First-principles data

crystal & space group & case & theory & dilatation ΔV/V [%] \\
\hline
Cd3Be5S4Se4 & P3m1 & at 4 GPa & HSE & -5.221 \\
SnAl2BaO6 & P4/mmm & at p = 4 GPa & r²SCAN & -2.038 \\
WV4 & R-3m & at p = 3 GPa & r²SCAN & -1.344 \\
CH6BF4N3 & R3m & at p = 2 GPa & HSE06+D3 & -9.172 \\
reidite (zirconium(IV) silicate) & I41/a & at p = 16 GPa & HSE & -5.494 \\
lithium hexafluorohafnate (Li2HfF6) & P-31m & at p = 6 GPa & r²SCAN & -7.112 \\
InS & I4/mmm & at 1.5 GPa & HSE & -2.129 \\
SrO2 & I4/mmm & at 9 GPa & HSE & -8.550 \\
BI3 & P63/m & at 4 GPa & HSE06+D3 & -30.09 \\
Ga5Al3Se5S3 & P3m1 & at 3 GPa & r²SCAN+D3(BJ) & -7.110 \\
manganous sulfide (MnS) & P42/mnm & at p = 10 GPa & GGA-PBEsol & -19.71 \\
Pt3Ti2S3Se7 & P3m1 & at p = 3 GPa & r²SCAN+D3(BJ) & -6.850 \\
Ni7VGe2 & I4/mmm & at p = 2 GPa & r²SCAN & -1.057 \\
C40 TiSi2 & P6222 & at 4.5 GPa & r²SCAN & -2.780 \\
PbZrSn2O6 & P4mm & at p = 7.5 GPa & HSE & -4.552 \\
Zr2CuAsP & P3m1 & at 2.5 GPa & r²SCAN & -1.734 \\
In3Y4BN8 & P3m1 & at 10 GPa & HSE & -6.531 \\
μ-Co7Nb6 & - & at p = 15 GPa & r²SCAN & -8.139 \\
Mn6CN2 & P-31m & at p = 10 GPa & GGA-PBEsol & -3.728 \\
PtZrGe2 & P4/nmm & at p = 8 GPa & r²SCAN & -5.070 \\
chalcopyrite zinc germanium diarsenide & I-42d & at p = 2 GPa & HSE & -2.675 \\
Hf3Sr4O10 & I4/mmm & at p = 10 GPa & r²SCAN & -5.475 \\
ordered PbS0.4Se0.2Te0.4 & I4mm & at p = 2 GPa & r²SCAN & -4.742 \\
tetragonal YNbO4 & I41/a & at 4 GPa & r²SCAN & -2.676 \\